We ran LDA on ordered Mg0.25Cd0.25Zn0.5O (I-4m2, #119) (remark: without LO-TO splitting) and found that its highest zone-center phonon frequency is 552 cm⁻¹.
When SrPd2In (P63/mmc) (+1% uniaxial strain along [11-20]) is calculated with HSEsol, the density of states within about 0.2 eV of the Fermi level is 0.370 states/eV per atom, the energy relative to the unstrained cell is 0.990 meV/atom and the uniaxial stress, positive in tension is 1.355 GPa.
When Ti2FeIr2NiAl2 (P-4m2, #115) is calculated with MACE-MPA-0 (machine-learned potential), the elastic constant C44 is 110.0 GPa, the Poisson's ratio (Hill average) is 0.343, the longitudinal speed of sound in a polycrystal is 5.462 km/s, the transverse speed of sound in a polycrystal is 2.669 km/s and the elastic Debye temperature is 373.7 K.
When Cs2AgAuTe2 (P-6m2, #187) (-1% strain applied along the [0001] axis) is calculated with r²SCAN, the volume is 37 Å³ per atom.